Simulation summary

Calculations on a substitutional Tc impurity at the Ga site in indium gallium zinc oxide InGaZnO4 (P2/m) (Ga and Zn ordered in rows, charge +3, spin 1/2, about Cs symmetry, nucleus: O with 1 Tc at 1.78 Å and 2 Zn at 2.12 Å, 1.78 Å from the atom with the most spin) with HSE06 hybrid DFT yield a principal ¹⁷O hyperfine value (smallest in size) of 13.3 MHz, a principal ¹⁷O hyperfine value (middle in size) of 13.8 MHz, a principal ¹⁷O hyperfine value (largest in size) of -60.8 MHz and a core-polarization part of the isotropic ¹⁷O hyperfine coupling of 18.4 MHz. Calculations on clean alpha-phase Al₂O₃(0001) substrate after TiBr₄ adsorption (coverage 0.73 per nm², intact) with r2SCAN+rVV10 (remark: not checked against measurements; partly dissociated, with a bond stretched by over 18%) yield an adsorption energy (negative if bound) of -3.29 eV. With harmonic transition-state theory on r2SCAN+rVV10//rev-vdW-DF2, we obtain for SiHBr₃* dissociation to SiHBr₂* + Br* at the (110) surface of molybdenum (remark: the same calculation in rev-vdW-DF2 missed its lab check on barriers; it probably has a faster way to split) a log10 of the forward rate constant in s⁻¹ (200 °C) of 12.3, a log10 of the forward rate constant in s⁻¹ (300 °C) of 12.4, a log10 of the forward rate constant in s⁻¹ (400 °C) of 12.4, a log10 of the backward rate constant in s⁻¹ (300 °C, per site at unit coverages) of -13.1 and a log10 of the reaction probability per collision from the gas (300 °C) of 0.0. With ωB97M-V//ωB97X-D3(BJ), we obtain for the gas-phase dissociative ionization e⁻ + CoCp(CO)(NH3) → CoCp(CO) + NH3⁺ + 2 e⁻ (remark: not checked against measurements; a ground state's spin is unsure) a thermochemical threshold energy at 0 K of 10.65 eV. Calculations on the reaction Mo(MeCp)(CO)2(NO) → O* + C8H7MoNO2* (Mo(MeCp)(CO)2(NO) = dicarbonyl(methylcyclopentadienyl)(nitrosyl)molybdenum) at a full inhibitor layer of (dimethylamino)trimethylsilane (bound by SiMe3(NMe2) → SiC5H14N* + ½ H2; 2.0 per nm²), less one molecule per cell, on bare W(110) (1.48 nm² cell) with r2SCAN+rVV10 (remark: not checked against measurements) yield a reaction energy (from the separated reactants to the adsorbed products) of -8.36 eV. With HSE06 (partly with r2SCAN force constants) + T-matrix and Boltzmann transport, we obtain for Al on Ga's site in alpha-Ga2O3 (R-3c) (neutral, 1e20 defects/cm³) (remark: the same calculation in r2SCAN missed its lab check) a mean phonon-defect scattering rate from the force-constant change alone (1.5 THz) of 0.028 ns⁻¹, a mean phonon-defect scattering rate from the force-constant change alone (2 THz) of 0.13 ns⁻¹, a mean phonon-defect scattering rate from the force-constant change alone (3 THz) of 1.5 ns⁻¹, a mean phonon-defect scattering rate from the force-constant change alone (4 THz) of 7.4 ns⁻¹, a mean phonon-defect scattering rate from the force-constant change alone (6 THz) of 5.3 ns⁻¹ and a mean phonon-defect scattering rate from the force-constant change alone (8 THz) of 7.3 ns⁻¹. Calculations on the reaction FeOF(g) + e⁻ → FeF⁺(g) + O⁻(g) + e⁻ with r2SCAN-D4//ωB97X-D3(BJ) (remark: not checked against measurements; a ground state's spin is unsure) yield a thermochemical threshold energy at 0 K of 11.72 eV. With r2SCAN-D4//ωB97X-D3(BJ), we obtain for the reaction TaF(NH₂)(g) + e⁻ → Ta(NH₂)⁺(g) + F(g) + 2e⁻ (remark: not checked against measurements; a ground state's spin is unsure) a thermochemical threshold energy at 0 K of 13.43 eV. With r2SCAN+rVV10, we obtain for a C atom (in C2H5S; bonded to 3 H and C) of the adsorbed product of the step OH* + EtSH → SEt* + H2O on HfO₂(-111) (monoclinic, hydroxylated, 2.3 terminal OH nm⁻² + 2.3 bridging OH nm⁻²) (coverage 0.76 per nm²) (remark: the product may have lower forms) a bond length C-H of 1.09 Å, a bond length C-C of 1.52 Å and a height above the adsorbate-free surface's top heavy atom of 1.4 Å. Calculations on a P4mm BaTiO₃(001) ferroelectric capacitor with SrO-terminated SrRuO₃(001) top and bottom electrodes in short circuit (17 cation planes thick, ending in TiO2, cubic perovskite SrRuO3 strained to fit the film, abrupt single-domain model, with Zr in place of all the outermost cations at its top interface, at the top electrode) with LDA on r2SCAN+rVV10 geometries (remark: the same calculation in r2SCAN+rVV10 missed its lab check; a band edge is near the Fermi level in r2SCAN+rVV10, so carriers may spill into the film; includes any change in the interface's bonding) yield a change in the electron barrier on polarization switching (pointing away from the electrode minus toward it) of 0.26 eV. With PBEsol on r2SCAN+rVV10 geometries, we obtain for a shorted TiC/BaTiO₃/TiC ferroelectric capacitor (tetragonal P4mm film, all layers (001)-oriented) (16 cation planes thick, ending in TiO2 below and BaO above, rock-salt TiC strained to fit the film, abrupt single-domain model, at the top electrode) (remark: the same calculation in r2SCAN+rVV10 missed its lab check; the electrode is strained by up to 8.2%; a band edge may be pinned at the Fermi level; sensitive to the k-mesh; carriers spilled into the film in r2SCAN+rVV10, so barriers and fields reflect a pinned band edge, not the interface; includes any change in the interface's bonding) a change in the electron barrier on polarization switching (pointing away from the electrode minus toward it) of -0.38 eV. Calculations on the 8-formula-unit perovskite SrTiO₃ cell containing 1 Mg and 2 Ta in place of Ti atoms (lowest arrangement found, stress-free, space group P1, pseudocubic axes a ≤ b ≤ c) with r2SCAN+rVV10 (remark: not checked against measurements; its symmetry isn't settled) yield a lattice constant a of 3.915 Å, a lattice constant b of 3.915 Å, a lattice constant c of 3.963 Å, a volume per formula unit of 60.74 Å³ and a mean bond angle at the anions that join octahedra of 171.0 degrees. With transition-state theory on ωB97M-V//r2SCAN+rVV10, we obtain for the reaction O-Hf(OMe)3* + H2O → O-Hf(OH)(OMe)2* + MeOH (co-reactant's ligand exchange; following O-H* + Hf(OMe)4 → O-Hf(OMe)3* + MeOH; the grafted Hf is bonded to one O and one OH of the surface) on α-cristobalite SiO2(101) with 4.9 single silanols per nm² (1.63 nm² cell) (remark: r2SCAN+rVV10 missed its lab check on barriers; the products lie above the transition state) a log10 of the rate constant of crossing the barrier in s⁻¹ (from the adsorbed state, 100 °C) of 8.1, a log10 of the rate constant of crossing the barrier in s⁻¹ (from the adsorbed state, 200 °C) of 9.0, a log10 of the rate constant of crossing the barrier in s⁻¹ (from the adsorbed state, 300 °C) of 9.6 and a log10 of the rate constant of crossing the barrier in s⁻¹ (from the adsorbed state, 400 °C) of 10.0. With scalar-relativistic PBE0, we obtain for an isolated pair of neutral Ba and Pt atoms (lowest electronic state found, relative to the separate atoms) (remark: not checked against measurements; lacks spin-orbit coupling, which matters here) an interaction energy (1.2 Å apart) of 131.6 eV, an interaction energy (1.3 Å apart) of 82.08 eV, an interaction energy (1.4 Å apart) of 50.68 eV, an interaction energy (1.5 Å apart) of 30.51 eV, an interaction energy (1.6 Å apart) of 17.47 eV and an interaction energy (1.8 Å apart) of 3.631 eV. With transition-state theory on r2SCAN+rVV10 (no better than guessing on published processes), we obtain for the initial uptake of MoO2Cl2 after the inhibitor acetylacetone (enol) (100 Pa; a layer with a one-molecule gap in each cell wherever it stays) on bare Cu(111) versus amorphous HfO2 with 6.7 OH per nm² (precursor at 10 Pa) (remark: this method missed its lab check on sticking probabilities; first steps on ideal surfaces, not a film's selectivity; one patch of a glass that a learned potential made; this approach missed its lab check on selectivity; uptake on Cu(111) may be too high; uptake on HfO2 is rough) a log10 of the uptake rate on Cu(111) over that on HfO2 (250 °C) of 0.0 and a log10 of the uptake rate on Cu(111) over that on HfO2 (400 °C) of -0.2. Calculations on the gas-phase reaction AuMe3(CNMe) → AuMe3 + CNMe (CNMe: methyl isocyanide) with a collision-limit estimate on CCSD(T)//PBE0-D3(BJ) (remark: not checked against measurements) yield a log10 of an upper bound on the high-pressure rate constant in s⁻¹ (200 °C) of 2.8, a log10 of an upper bound on the high-pressure rate constant in s⁻¹ (300 °C) of 5.4 and a log10 of an upper bound on the high-pressure rate constant in s⁻¹ (400 °C) of 7.2. Calculations on a surface Ni atom (bonded to 4 Si, and to Cl of the adsorbate; 0.1 Å above the adsorbate-free surface's top heavy atom; one of 2 alike) beside intact adsorbed SiHCl3 on bare Pnma-NiSi(010) (shortest cell edge along b) (coverage 0.89 per nm²) with PBEsol ΔSCF on r2SCAN+rVV10 geometries (remark: its lab check passed, but had no case like this; the thin slab distorts; the surface is metastable, as it has a lower form; its calibration, in a metal, may not carry over; at best metastable, as a reacted form is lower) yield a core-level Ni 2p3/2 binding energy (from the Fermi level, calibrated to one measured line) of 852.85 eV. Calculations on NH on a clean germanium (100) surface, p(2×2) reconstruction with asymmetric (buckled) dimers (coverage 0.78 per nm², reacted: its N on 2 Ge, inserted into a surface bond, and in the surface 1 Ge-Ge bond opened) with rev-vdW-DF2//r2SCAN+rVV10 (remark: the same calculation in r2SCAN+rVV10 missed its lab check; other products may be lower) yield a reactive adsorption energy from the gas (negative if exothermic) of -4.03 eV. Calculations on the elementary step AlH(CH₃)₂Br* → AlH(CH₃)Br* + CH₃* on Al-terminated γ-phase TiAl(110) with optB88-vdW//rev-vdW-DF2 (remark: this method puts whole depositions too far uphill; a bond is so stretched that an adsorbate may be little more than its pieces) yield a reaction energy (each species adsorbed separately) of -0.08 eV. With ωB97M(2)//ωB97M-V, we obtain for the gas-phase reaction BH2(nPr) → BH3 + propene (remark: the same calculation in ωB97M-V missed its lab check; the saddle lies below the separated products) an activation enthalpy at 298 K (one step) of 80.1 kJ/mol. Calculations on Ti(CH₃)Cl₃* → Ti(CH₃)Cl₂* + Cl* on the Si-terminated C54-TiSi₂(111) surface with harmonic transition-state theory on RPBE//rev-vdW-DF2 (remark: a pose that displaces a surface atom is lower) yield a log10 of the backward rate constant in s⁻¹ (300 °C, per site at unit coverages) of 9.5. Calculations on Cu₄Ge₄Y₃ (Immm) (r2SCAN structure, axes a < b < c) with HSE06 + Boltzmann transport with a constant mean free path (remark: the same calculation in r2SCAN missed its lab check; so anisotropic that a polycrystal's value can lie far from the mean) yield an apparent carrier density from the size of the mean Hall coefficient at 295 K of 0.702 ×10²² cm⁻³ and a Hall mobility at 295 K per nm of mean free path of 2.92 cm²/(V s). With r2SCAN + T-matrix and Boltzmann transport, we obtain for a substitutional iridium impurity at the silicon site (IrSi) in 4H-carborundum (4H polytype, hexagonal (h) Si site, charge +1, no free-carrier scattering, 1e20 defects/cm³) (remark: this method missed its lab check on dopants that give free carriers) a mean phonon-defect scattering rate from the mass change alone (2 THz) of 4.0 ns⁻¹, a mean phonon-defect scattering rate from the mass change alone (3 THz) of 50 ns⁻¹, a mean phonon-defect scattering rate from the mass change alone (4 THz) of 730 ns⁻¹, a mean phonon-defect scattering rate from the mass change alone (6 THz) of 140 ns⁻¹, a mean phonon-defect scattering rate from the mass change alone (8 THz) of 63 ns⁻¹ and a mean phonon-defect scattering rate from the mass change alone (12 THz) of 68 ns⁻¹. Calculations on the gas-phase ligand exchange Cu(P(CH3)3)(acac) + AlH3 → CuH(P(CH3)3) + AlH2(acac) (acac: acetylacetonate) with transition-state theory with Eckart tunneling on r2SCAN-D4//ωB97X-D3(BJ) (remark: not checked against measurements; in ωB97M-V at 300 °C it's limited by collisions, so only an upper bound; overstated, as the saddle lies below the reactants) yield a log10 of the rate constant in cm³ molecule⁻¹ s⁻¹ (100 °C, high-pressure limit) of -9.4, a log10 of the rate constant in cm³ molecule⁻¹ s⁻¹ (200 °C, high-pressure limit) of -9.3, a log10 of the rate constant in cm³ molecule⁻¹ s⁻¹ (300 °C, high-pressure limit) of -9.3 and a log10 of the rate constant in cm³ molecule⁻¹ s⁻¹ (400 °C, high-pressure limit) of -9.2.